With BEEF-vdW (Quantum ESPRESSO), we obtain for O2 on Pb(111) precovered with 3/4 ML O under -3% strain an O2 dissociation barrier of 0.00 eV, an O2 adsorption energy (dissociative) of -2.96 eV and a surface work function φ prior to O2 adsorption of 4.64 eV.
Calculations on a Σ13(320) grain boundary in Cu with substitutional S at the loose site with PET-MAD (a learned potential) yield a segregation energy per point defect of -0.613 eV and a grain boundary excess volume of 1.04 angstrom.
Calculations on F3Si-OSiF3 undergoing exchange with CF2 with MP2 (PySCF) yield an energy barrier of 1.554 eV and a ΔEr of -0.241 eV.
With PET-MAD (a learned potential, unrelaxed), we obtain for In substituting for Si in plane 2 (site 1, 4 Si neighbors) at the a-Ti0.50Si0.50/Si interface, sample 15 a segregation energy E_seg from the bulk of -0.0962 eV.
With kinetic Monte Carlo on r2SCAN (VASP), we obtain for O/Rh(1 ML)/Ir(111) (10 L O2 dosed at 450 K) an oxygen surface coverage of 0.22 ML.
With r2SCAN meta-GGA, we obtain for As for Si in plane 1 (site 1, with 2 Ge and 2 Si as neighbours) at a contact of amorphous Ti0.50(Si,Ge)0.50 on Si0.5Ge0.5, sample 12 a ΔV on dopant incorporation of 2.50 Å³, a residual energy after dopant removal of 0.00084 eV and a residual volume change after dopant removal (absolute value) of 0.14 Å³.
With PET-MAD (a learned potential, unrelaxed), we obtain for In for Ge in the film (site 1, with 3 Ti, 1 Ge and 3 Si as neighbours) at a contact of amorphous Ti0.50(Si,Ge)0.50 on Si0.5Ge0.5, sample 21 a segregation energy E_seg from the bulk of -0.464 eV.
Calculations on B hopping along Si³⁺-C(for Si³⁺)-O in amorphous SiO2 with an oxygen vacancy (entry 6: Si-Si 2.32 Å, Si-O-Si 155°) at -1.0% strain with PET-MAD (a learned potential) yield a ΔE of the hop of -0.00897 eV and an Em of 1.34 eV.